Computed values

r2SCAN+rVV10 on rescaled PBEsol geometries predicts that the molybdenum impurity atom on the (0001) facet of Ru (space group #194) ((01-19) vicinal, no reconstruction, step B (close-packed, triangular microfacet), alternating A/B steps, average terrace width 10.5 Å, first-layer Mo_Ru at mid-terrace, 1 Mo/8.1 Å of step) has a magnetic moment on the Mo atom of 0.0 μB.